GGA-PBEsol predicts that TiMoPt6 in No. 123 (remark: without LO-TO splitting) has a highest Γ-point phonon frequency of 241 cm^-1.